Simulation summary

- ordered WGe₀.₅Si₁.₅ (Cm, no. 8): TPSS calculated band gap 0.0 eV